| Crystal | Case | Method | Remark | Adsorption energy (negative if bound) [eV] |
|---|---|---|---|---|
| HBr on clean Ru(10-10) | molecular adsorption, coverage 1.09 nm⁻² | r2SCAN+rVV10 | this method missed its lab check; at best metastable, as a reacted form is lower in r2SCAN+rVV10 | -0.82 |
| ZnEt2 adsorbed on chlorinated α-Al2O3(0001), with 5.1 terminal Cl and 5.1 bridging OH per nm² | molecular adsorption, coverage 0.73 nm⁻² | RPBE-D3//r2SCAN+rVV10 | not checked against measurements | -0.33 |